Calculations on AlGaO<sub>3</sub> in R-3 with TM yield a V/N of 9.2 Å^3/atom. With HISS, we obtain for Zr<sub>2</sub>CaSeO<sub>8</sub> in Cmmm an electron band mass of 0.73 m_e. Calculations on NiTiGe in Pnma (+1.5% biaxial strain in the (001) plane, other dimensions held) with PBEsol yield a strain energy of 7.118 meV/atom and a ⟨σ<sub>∥</sub>⟩ (tension positive) of 5.421 GPa. With SCAN, we obtain for SnCaS<sub>2</sub> in P4/mmm a ΔE<sub>f</sub> of -1.43 eV/atom. Calculations on ZnCaSrS<sub>3</sub> in C2/c with MACE-MPA-0+D3(BJ) (machine-learned potential) yield a V/N of 21.8 Å^3/atom. With r2SCAN, we obtain for ZnHg<sub>2</sub>Cd<sub>2</sub>Se<sub>5</sub> in Cm (+0.75% biaxial strain in the (001) plane) a longest center-to-vertex distance in the Cd coordination polyhedron of 2.670 Å and an out-of-plane strain normal to (001) of -0.924 %. Calculations on MgGeN2 in R-3m with LDA yield a V/N of 9.3 Å^3/atom. With PBEsol, we obtain for RuLiP<sub>2</sub>O<sub>6</sub> in R3 a ΔE<sub>f</sub> of -1.40 eV/atom. Calculations on B<sub>3</sub>P<sub>2</sub>N in Cmcm with rVV10 yield a ΔE<sub>f</sub> of -0.34 eV/atom. Calculations on ScFe<sub>2</sub>CrN in P4/mmm with r²SCAN+SOC yield a net spin moment of 0.35 μB/atom. With PBEsol+DMFT, we obtain for Rh<sub>6</sub>WMo in P-6m2 a highest long-lived on-site d-electron moment in the paramagnetic (PM) phase of 0.093 μB, a largest equal-time local magnetic moment of any d shell of 1.796 μB and a quasiparticle mass renormalization of 1.157. With evGW0@r²SCAN, we obtain for PbHfGe<sub>2</sub>O<sub>8</sub> in Pmmm (on the lattice of HfSnGe2O8) a calculated E<sub>g</sub>^dir of 2.514 eV. Calculations on SnSi<sub>2</sub>Ge<sub>3</sub> in P3m1 with r2SCAN yield a V/N of 23.7 Å^3/atom. Calculations on Al<sub>2</sub>Ni<sub>3</sub>Ta in P4/mmm with PBEsol yield a resistivity ρ at 300 K of 12.9 μΩ cm. With r2SCAN, we obtain for MgCN2 in C2/m a unit-cell edge length a of 5.638 Å, a lattice parameter b of 3.255 Å, a c-axis length of 5.072 Å, a density of 2.472 g/cc, an average nearest-neighbor distance of 1.467 Å and an average distance from Mg to its 6 nearest neighbors of 2.192 Å. With HSE06+D3(BJ), we obtain for HfSeTe in P6<sub>3</sub>mc (remark: doubtful: the gap is so narrow that the bands may be crossed or inverted) a calculated energy band gap of 0.05 eV. Calculations on IrYPO in P4/nmm with HSE06 (remark: doubtful: it includes the strain energy of another functional's geometry) yield a ΔE<sub>f</sub> of -2.13 eV/atom. Calculations on Zn<sub>3</sub>Hg<sub>3</sub>S<sub>2</sub>Te<sub>4</sub> in P3m1 with HSE06 yield a ΔE<sub>f</sub> of -0.41 eV/atom. Calculations on Al<sub>3</sub>NPAs in Imm2 (+0.5% uniaxial strain along [010]) with HSE06 yield a calculated E<sub>g</sub>^dir of 1.224 eV. Calculations on RbKAg2Se2 in P4mm with PBEsol+D3(BJ)-ATM yield a ΔE<sub>f</sub> of -0.65 eV/atom. Calculations on GaZn<sub>2</sub>Ti<sub>3</sub> in P4/mmm (-0.75% biaxial strain in the (001) plane) with r2SCAN yield an out-of-plane strain normal to (001) of 0.905 %. With PBEsol, we obtain for Al<sub>4</sub>P<sub>2</sub>AsSb in Amm2 (+1.5% biaxial strain in the (001) plane) a V/N of 23.4 Å^3/atom. With r2SCAN, we obtain for SnNbZr in I4/mmm a lowest q = 0 optical phonon frequency ν<sub>opt</sub> (minus sign if imaginary) of 87.18 1/cm. Calculations on ZnAgNaS<sub>2</sub> in P3m1 with PET-OMat-S (machine-learned potential) (remark: doubtful: the cell is unstable against strain in DFT) yield a c<sub>44</sub> of 7.37 GPa, a Poisson's ratio (Hill) of 0.358, a longitudinal acoustic velocity (polycrystalline average) of 3.236 km s⁻¹, a transverse sound velocity v<sub>t</sub> of the polycrystalline aggregate of 1.523 km s⁻¹ and a Debye temperature from elastic constants of 185.6 K.